First-principles data

| Formula | Space group | Case | Functional | Remark | Result |
|---|---|---|---|---|---|
| orthorhombic ordered Mg0.5Zn0.5Na2SiSe4 | Amm2 | at 1 GPa | DFT-PBEsol | doubtful | hole mass (harmonic mean over directions) 0.973 m_e |
| rhombohedral B5N2PAs2 | R3m | - | OFR2 | doubtful: the gap is so narrow that the bands may be crossed or inverted | calculated smallest direct gap 0.099 eV |
| orthorhombic NbZr5C2As2 | Amm2 | - | DFT-PBEsol | - | volume 16 Å³/atom |
| orthorhombic BeMg2S2Te | Cmc21 | - | PET-OMat-S (machine-learned potential) | - | formation energy -1.1 eV/atom |
| tetragonal ordered Mg0.5Hg0.5Se | P-4m2 | - | r²SCAN50 | - | calculated smallest direct gap 3.686 eV |
| tetragonal ZnMo8 | I4/mmm | - | PET-OMat-S (machine-learned potential) | - | bulk modulus 216 GPa |
| tetragonal Pd5VSi | P4/mmm | on the lattice of TiPd5Si | PBEsol+DMFT | - | calculated band gap 0.0 eV |
| monoclinic AlCu2Ag | Pm | -1.2% uniaxial strain along [010] | DFT-PBEsol | - | volume 14 Å³/atom |
| La2Pt2SiGe3 | Amm2 | +1.5% uniaxial strain along [001] | DFT-PBEsol | doubtful | energy relative to the unstrained cell 1.684 meV/atom |
| rhombohedral OsPbF6 | R-3 | - | DFT-PBEsol | - | density 7.971 g/cm³; mean distance to the nearest neighbour 2.040 Å; lattice constant a 7.215 Å; mean distance from the Pb site to its 12 nearest neighbours 2.735 Å |
| rhombohedral SnAg2Cl6 | R-3 | -1% biaxial strain in the (0001) plane | r²SCAN+D3(BJ) | - | volume 24 Å³/atom |
| orthorhombic VMg3O4 | Cmmm | - | SevenNet-0 (machine-learned potential) | - | volume 10 Å³/atom |
| tetragonal PbBaO2 | P4/mmm | on the lattice of BaCaO2 | DFT-PBEsol | - | elastic constant C33 228.5 GPa; elastic constant C44 30.86 GPa; Poisson's ratio (Hill average) 0.338; longitudinal speed of sound in a polycrystal 4.505 km/s; transverse speed of sound in a polycrystal 2.226 km/s; elastic Debye temperature 286.0 K |
| trigonal Ti2VSi3C6 | P3m1 | - | WC | - | density of states within about 0.4 eV of the Fermi level 0.308 states/eV per atom |
| KNbI5Cl | P1 | - | DFT-PBEsol | - | mean electron effective mass 1.04 m_e |
| rhombohedral AuBa2O2Br | R-3m | - | DFT (LDA) | doubtful: it includes the strain energy of another functional's geometry | formation energy -2.2 eV/atom |
| t-ZrO2 | - | +2.25% shear strain between [001] and [110] | WC | doubtful | hole mass (harmonic mean over directions) 1.568 m_e |
| tetragonal AlCuCo | I4mm | - | OFR2 | doubtful: it includes the strain energy of another functional's geometry | formation energy -0.2 eV/atom |
| trigonal FeBaSeO6 | P312 | - | WC | - | net magnetic moment 0.2 μB/atom |
| orthorhombic PtBr2I2 | Cmmm | - | TASK | doubtful | mean electron effective mass 0.35 m_e |
| delafossite AgInO2 | - | +3.38% shear strain between [1-100] and [11-20] | CHGNet 0.3.0 (machine-learned potential) | - | energy relative to the unstrained cell 1.713 meV/atom; shear stress 1.027 GPa |
| monoclinic ZrMgLiNaSe4 | P2/m | -1% uniaxial strain along [100] | DFT-PBEsol | - | volume 21 Å³/atom |
| SrAgFeF6 | P-31c | - | PBE+U | - | formation energy -2.9 eV/atom |
| tetragonal ordered Ba2.5Sr0.5LaIn4 | I4/mmm | -1% biaxial strain in the (100) plane | HSE03 | - | volume 36 Å³/atom |